DFT results

optB88-vdW//rev-vdW-DF2 gives (CH3)2NNH2* on PhEt-covered Ru(0001) (1.3 PhEt nm⁻²) (1.59 nm² cell, PhEt: ethylbenzene) (remark: the same calculation in rev-vdW-DF2 missed its lab check on clean surfaces) an adsorption energy, with more negative values meaning stronger binding of -1.45 eV.

PBEsol on HSE06 geometries gives a pair made of scandium replacing silicon and phosphorus replacing carbon (Sc(Si)–P(C)) in 4H-carborundum (4H polytype, charge +1, spin 1/2, on the quasi-cubic site of C and the quasi-cubic site of Si, about Cs symmetry, nucleus: P with 3 Si at 2.14 to 2.16 Å and 1 Sc at 2.43 Å, part of the defect, 3.32 Å from the atom with the most spin) a site spin magnetisation (Voronoi-cell integration) of 0.010 electrons.

HSE06 on r2SCAN geometries predicts that a single interstitial Ru atom in a-GeO2 (defect charge 0, ensemble average over cells) (remark: not checked against measurements; a learned potential made the glass; a lower path may be missing) has a barrier for 10 Å migration out of its deepest site of 2.30 eV.

r2SCAN gives cleavage through a sheet of Pt on Mo sites in the (100) plane of molybdenum in Im-3m, no. 229 (Γ_Pt = 2.52 nm⁻² (1 per 4 primitive 2D cells), cell charge q = 0, cleaved between atomic planes spaced by 1.58 Å) (remark: r2SCAN probably overstates the clean faces' magnetism) a decohesion stress at 0.25 Å opening without atomic relaxation of 25.8 GPa, a decohesion stress at 0.45 Å opening without atomic relaxation of 34.9 GPa, a decohesion stress at 0.65 Å opening without atomic relaxation of 37.8 GPa, a decohesion stress at 0.9 Å opening without atomic relaxation of 35.7 GPa, a decohesion stress at 1.4 Å opening without atomic relaxation of 26.0 GPa and a decohesion stress at 2.2 Å opening without atomic relaxation of 11.6 GPa.

r2SCAN+rVV10 gives the reaction Al-O + H2 → Al-H + H-O of one molecule with one Al-O bond in amorphous Al2SiO5 (at one 1.92 Å bond picked for a low transition state, with the attacked Al bonded to 5 O, and the leaving O to 3 Al at angles of 124° and 127° to the bond) (remark: this method missed its lab check on reaction energies; a learned potential made the glass; the search is unsure in glasses with a metal) a product-state energy with the free molecule plus empty glass as the zero of energy (negative = more stable) of 0.53 eV.

rev-vdW-DF2 predicts that the reaction RuF5* → RuF4* + F* on Ru/Si-terminated CsCl-type RuSi(110) with 3.1 N(CH3)2 per nm² preadsorbed (supercell area of 0.97 nm²) (remark: this method missed its lab check on clean surfaces' barriers; the saddle has no imaginary mode on a rigid slab; the clean surface's value is doubtful) has a transition-state destabilization relative to the clean surface, both energies referenced to the gas (positive = less stable) of -0.71 eV.

HSE06 gives a pair made of a vacant nitrogen site and gallium replacing aluminum (Va(N)–Ga(Al)) in aluminium nitride (N↑ − N↓ equivalent to 1 μB at q = 0 and 0 μB at q = -1, higher-lying local minimum at q = 0) (remark: such barriers missed their lab check, and real ones can be far lower) a classical electron capture barrier at charge 0 from the configuration coordinate diagram of 0.05 eV and an electron capture barrier from Marcus theory (initial charge state 0) of 0.04 eV.

HSE06 predicts that Rh on Hf's site in HfZrO4 in P-1 (an ordered alloy) (remark: this charge state isn't settled) has a shortest Rh–O bond length, q = -5 of 2.01 Å and a Rh off-site displacement, q = -5 of 1.54 Å.